compound, theory, remark, length of the breaking Ni-Cl bond in the transition state [Å], Cl-Al separation at the saddle point for the nascent bond [Å], "abs(ν_imag) at the TS, rigid slab [cm⁻¹]", net charge on the adsorbate at the saddle point (Bader partitioning) [e], "ZPE correction to Ea,fwd [eV]"
reaction NiCl2* + Al* → AlCl* + NiCl* on Al-terminated Ni2Al3(10-11), rev-vdW-DF2, "the saddle is only one stage's, and another may be higher; DFT didn't follow the whole path", 2.16, 3.46, 41, -2.68, -0.01